{"compound": "N vacancy in the near-interface region of SiO2 on polar-face GaN", "system": "3.2 Å into the GaN from interface 2, the N face, (000-1), of GaN against SiO2, at a site bonded to 4 Ga", "method": "HISS", "remark": "one site in one model; a metastable level in HSE06; the same calculation in HSE06 missed its lab check", "trap energy E_T − E_V for the +1/0 transition, with respect to the GaN valence band [eV]": 3.52, "trap energy E_T − E_V for the 0/-1 transition, with respect to the GaN valence band [eV]": 3.39}
{"compound": "near-interfacial oxygen vacancy in the HfO2/GaN(0001) system", "system": "3.0 Å into the amorphous HfO2 from interface 1, the Ga face, (0001), of GaN against HfO2, at a site bonded to 3 Hf", "method": "TASK", "remark": "one site in one model; one charge is only metastable; the glass itself may hold the carrier; the defect moves or rebonds away from this site; a lower structure may be missing; the same calculation in HSE06 missed its lab check", "trap energy E_T − E_V for the +2/0 transition, with respect to the GaN valence band [eV]": 3.71}
{"compound": "O-for-N substitution at a dangling-bond N back-bonded to two Si, near the Si3N4/GaN interface on the polar faces", "system": "2.5 Å into the amorphous Si3N4 from interface 2, the N face, (000-1), of GaN against Si3N4", "method": "HSE", "remark": "one site in one model; one charge is only metastable; the glass itself may hold the carrier; its depth differs with its charge; this method missed its lab check", "trap energy E_T − E_V for the 0/-1 transition, with respect to the GaN valence band [eV]": 3.83, "trap energy E_T − E_V for the 0/-2 transition, with respect to the GaN valence band [eV]": 3.70}
{"compound": "H-decorated V_N near the interface between Al2SiO5 and GaN(0001)", "system": "0.8 Å into the GaN from interface 2, the N face, (000-1), of GaN against Al2SiO5", "method": "HSE", "remark": "one site in one model; one charge is only metastable; the glass itself may hold the carrier; its depth differs with its charge; this method missed its lab check", "trap energy E_T − E_V for the 0/-1 transition, with respect to the GaN valence band [eV]": 3.83, "trap energy E_T − E_V for the -1/-2 transition, with respect to the GaN valence band [eV]": 4.18}
{"compound": "F-on-N substitution close to the Al2O3/GaN(0001) heterointerface", "system": "6.2 Å into the GaN from interface 1, the Ga face, (0001), of GaN against Al2O3", "method": "r²SCAN", "remark": "one site in one model; the same calculation in HSE06 missed its lab check", "trap energy E_T − E_V for the +2/0 transition, with respect to the GaN valence band [eV]": 2.04}